Simulation summary

Formula & Symmetry & Case & Functional & Remark & Calculated band gap [eV] & measured \\
\hline
KLi2As & R3m & - & B3LYP & - & 1.31 & - \\
tetragonal ordered Ba$_{0.5}$Sr$_{0.5}$O & P4/mmm & - & HSE & - & 3.60 & - \\
orthorhombic lanthanum gallate & - & +3.6% shear strain between [100] and [010] & HSE & - & 5.41 & unstrained LaGaO3 (orthorhombic perovskite, Pnma): band gap = 4.4 eV \\
orthorhombic Cs$_{3}$FrBr$_{4}$ & Cmmm & -1.5% biaxial strain in the (010) plane & HSE & - & 5.37 & - \\
orthorhombic ordered Mg$_{0.5}$Cd$_{0.5}$S$_{0.25}$Te$_{0.75}$ & Pmm2 & - & rVV10+SOC & - & 0.73 & - \\
MgCN2 & P63/mmc & - & revM06 & - & 6.86 & - \\
hexagonal CdSrSi & P6$_{3}$/mmc & on the lattice of SrAgSi & optPBE-vdW & - & 0.00 & - \\
orthorhombic ordered In$_{0.75}$Al$_{0.25}$P$_{0.25}$Sb$_{0.75}$ & Amm2 & - & r²SCAN & doubtful: the gap is so narrow that the bands may be crossed or inverted & 0.14 & - \\
tetragonal AgRuTi$_{4}$ & P4/mmm & - & HSE & - & 0.00 & - \\
ScHfZr2 & P4/mmm & - & GGA-PBEsol & - & 0.00 & - \\
hexagonal Pt$_{6}$YB$_{2}$ & P6/mmm & on the lattice of CaPt6B2 & MS2 & - & 0.00 & - \\
tetragonal Mo$_{5}$Sc & P4/mmm & - & HSE03 & - & 0.00 & - \\